{"compound": "CsCl-type ScRu", "method": "r2SCAN meta-GGA", "bulk modulus K [GPa]": 152}
{"compound": "Hf₂AlSi₂", "space_group": "Immm", "method": "r2SCAN meta-GGA", "bulk modulus K [GPa]": 148}
{"compound": "Tl4As2S5", "space_group": "Cm", "method": "r2SCAN+rVV10", "bulk modulus K [GPa]": 22}
{"compound": "Mg₃HgSe₄", "space_group": "I-42m", "method": "r2SCAN+rVV10", "bulk modulus K [GPa]": 51}
{"compound": "SrInBi2", "space_group": "P4/mmm", "method": "r2SCAN meta-GGA", "bulk modulus K [GPa]": 40}
{"compound": "Li₃RuO₄", "space_group": "P2/c", "method": "r2SCAN meta-GGA", "bulk modulus K [GPa]": 100}
{"compound": "AsTeSe₃", "space_group": "P2₁/m", "method": "r2SCAN+rVV10", "bulk modulus K [GPa]": 31}
{"compound": "Sr₂Sn₃O₈", "space_group": "C2/m", "method": "r2SCAN meta-GGA", "bulk modulus K [GPa]": 114}
{"compound": "ZrFeSi", "space_group": "Pnma", "method": "r2SCAN meta-GGA", "bulk modulus K [GPa]": 152}
{"compound": "Ti₂Nb₃B₆", "space_group": "Cmmm", "method": "r2SCAN meta-GGA", "bulk modulus K [GPa]": 259}
{"compound": "CdSc₂O₄", "space_group": "Fd-3m", "method": "r2SCAN+rVV10", "bulk modulus K [GPa]": 160}
{"compound": "Mg₃₀NbVO₃₂", "space_group": "P4/mmm", "method": "r2SCAN+U", "bulk modulus K [GPa]": 168}
{"compound": "Cd₂SiO₅", "space_group": "Imm2", "method": "r2SCAN meta-GGA", "bulk modulus K [GPa]": 75}
{"compound": "Tl₂Sb₃Te₆", "space_group": "C2/m", "method": "r2SCAN+rVV10", "bulk modulus K [GPa]": 30}
{"compound": "Ho3Au3Sb4", "space_group": "I-43d", "method": "r2SCAN meta-GGA", "bulk modulus K [GPa]": 89}
{"compound": "MgPd₂Si", "space_group": "Pnma", "method": "r2SCAN+rVV10", "bulk modulus K [GPa]": 129}